- TiTaN2 [#141], neutral vacancy on the Ti sublattice, Ti chemical potential set to that of the pure element: r2SCAN+rVV10 on rescaled r2SCAN geometries (remark: not checked against measurements; the real crystal is probably full of vacancies, unlike this ideal one) E_form 1.18 eV